DFT results

## protolytic elimination of HCl from GeCl2F2 + HF to form GeClF3 in the gas phase
transition-state theory with Eckart tunneling on r2SCAN-D4//ωB97X-D3(BJ) results
remark: the same calculation in ωB97M-V missed its lab check on rates
log₁₀ of the second-order rate constant (cm³ molecule⁻¹ s⁻¹) in the infinite-pressure limit at 100 °C: -23.7
log₁₀ of the second-order rate constant (cm³ molecule⁻¹ s⁻¹) in the infinite-pressure limit at 200 °C: -21.5
log₁₀ of the second-order rate constant (cm³ molecule⁻¹ s⁻¹) in the infinite-pressure limit at 300 °C: -20.0
log₁₀ of the second-order rate constant (cm³ molecule⁻¹ s⁻¹) in the infinite-pressure limit at 400 °C: -18.9